Calculated properties

crystal  space group  functional  highest zone-centre vibration of the computed cell [cm⁻¹]
Y2Zr2Ir4AlGa  C222  MACE-MPA-0 (machine-learned potential)  320.6